First-principles data

crystal & system & theory & remark & result \\
\hline
amorphous ternary oxide containing gallium and zinc in a mole ratio of 2 to 1 & Ga atom (bonded to 5 O; 2.52 Å from the defect) at an O vacancy (charge +2; the missing O was bonded to 2 Ga and 1 Zn; nearest metals Zn at 2.4 Å, Ga at 2.5 Å, Ga at 2.8 Å, Ga at 2.9 Å and Zn at 3.3 Å) & r2SCAN & not checked against measurements; a learned potential made the glass; without the cell's charged background, about 0.2 eV higher per unit of positive charge; with the core hole its sign may differ & initial-state contribution to the Ga 1s binding energy shift from the average over Ga atoms in the defect-free film 0.38 eV; initial-state ΔBE(Ga 1s) vs. the same atom without the defect 0.34 eV \\
wurtzite GaN alloyed with Ca and Zr at 8.33% and 8.33% of the cation sites, respectively & (0001)-oriented film at +2% epitaxial strain, biaxial, one Ga40Ca4Zr4N48 special quasirandom structure, uniform switching through the hexagonal layered (h-BN-type) phase & HSE06 on r²SCAN+rVV10 geometries & not checked against measurements & polarization switching barrier 352.7 meV per formula unit \\